Crystal & Symmetry & Theory & Compression modulus [GPa] \\
\hline
ordered Al0.25In0.125Ga0.625As & Cm, No. 8 & MACE-MPA-0 (machine-learned potential) & 66 \\
HgZnSSe & P3m1 & r²SCAN+rVV10 & 64 \\